First-principles data

* (0001)-oriented α-Al₂O₃ with its surface hydroxylated to 15.3 bridging OH per nm², Al atom (in C2H6Al; bonded to 2 C, and to 2 O of the surface) of the adsorbed product of the step O-H* + AlMe3 → O-AlMe2* + CH4, coverage 0.73 per nm²: PBEsol ΔSCF on r2SCAN+rVV10 geometries (remark: its lab check passed, but had no case like this; the product may have lower forms) Al 2p3/2 binding energy shift relative to the substrate peak -0.11 eV